{"formula": "ScNi₆Ge₄", "sg": "P-6m2", "xc": "r2SCAN", "cell volume per atom [Å³/atom]": 13}
{"formula": "Hf₃Zr₃MnSn₂", "sg": "P-62m", "xc": "r2SCAN", "cell volume per atom [Å³/atom]": 21}
{"formula": "GaAm2SbO7", "sg": "Imma", "xc": "r2SCAN", "cell volume per atom [Å³/atom]": 13}
{"formula": "Ba2Co3N2", "sg": "Cmce", "xc": "r2SCAN", "cell volume per atom [Å³/atom]": 20}
{"formula": "Fr₂HBr", "sg": "R-3m", "xc": "r2SCAN+rVV10", "cell volume per atom [Å³/atom]": 41}
{"formula": "Mn₄AuSiC₂", "sg": "P-6m2", "xc": "r2SCAN", "cell volume per atom [Å³/atom]": 11}
{"formula": "PbB₂Cl₈", "sg": "C2/c", "xc": "r2SCAN+rVV10", "cell volume per atom [Å³/atom]": 24}
{"formula": "K₃CeSc₂S₆", "sg": "C2/m", "xc": "r2SCAN", "cell volume per atom [Å³/atom]": 25}